Sr₂HfGeO₆ (Fm-3m), on the lattice of Sr2HfSnO6
functional: r2SCAN meta-GGA
remark: doubtful
harmonic mean of the directional hole effective masses: 1.270 m0

CaPbZr₂O₆ (Amm2), at 4 GPa
functional: RPBE
harmonic mean of the directional hole effective masses: 0.599 m0

AlB5N6 (P-62m), at 0.5 GPa
functional: PBE+D3(BJ)
harmonic mean of the directional hole effective masses: 0.906 m0

B6P5As (Cm)
functional: optB88-vdW
harmonic mean of the directional hole effective masses: 0.291 m0

KO₃Br (R3m), +1.5% shear strain between [0001] and [11-20]
functional: r2SCAN meta-GGA
harmonic mean of the directional hole effective masses: 1.429 m0
E_strained − E_unstrained: 0.335 meV per atom
shear stress τ: 0.278 GPa

Cs2AuCuO2 (C2/m)
functional: GGA-PBE
harmonic mean of the directional hole effective masses: 0.714 m0

BaSrTi2O6 (Amm2)
functional: mBJ
remark: doubtful
harmonic mean of the directional hole effective masses: 1.545 m0

zinc blende ZnSe (F-43m), +1.2% biaxial strain in the (001) plane
functional: rev-vdW-DF2
harmonic mean of the directional hole effective masses: 0.214 m0
measured: unstrained ZnSe (zincblende, F-43m): hole mass = 0.6 m_e

ZrTi₃O₈ (Immm), +1% biaxial strain in the (001) plane
functional: GGA-PBE
harmonic mean of the directional hole effective masses: 2.260 m0

vacancy-ordered double perovskite Cs₂TeCl₆, -1.5% uniaxial strain along [110]
functional: revPBE
remark: doubtful
harmonic mean of the directional hole effective masses: 2.111 m0

Cs4TiSnI12 (R-3m)
functional: GGA-PBE
remark: doubtful
harmonic mean of the directional hole effective masses: 1.055 m0

SiGe₅N₈ (Pm), -1.2% biaxial strain in the (001) plane
functional: GGA-PBEsol
remark: doubtful
harmonic mean of the directional hole effective masses: 4.425 m0
E_strained − E_unstrained: 4.457 meV per atom